A Ge-on-Zr substitution (GeZr) in monoclinic zirconium oxide (overall spin moment 1 μB when the defect charge is +1, 0 μB when it is 0) was studied in HISS (remark: the host also self-traps holes; such values missed their lab check), where its vertical optical ionization energy, hole to the valence band, initial charge state +1 equals 2.50 eV.
Within HSE06, the H-Sn pair (H(i)–Sn(Ga)) in indium gallium zinc oxide (InGaZnO4) (P2/m) (no cation disorder, net spin moment 1 μB in charge state +1 and 0 μB in charge state 0, charge state 0 being a metastable configuration) (remark: one charge is never the lowest (negative U); the pair isn't bound at some charges; such energies were too low in their lab check) is found to have an E_opt (vertical), electron photoionization to the conduction band from charge 0 of 1.90 eV and a vertical PL energy, valence band hole captured by the defect at q = 0 of 1.11 eV.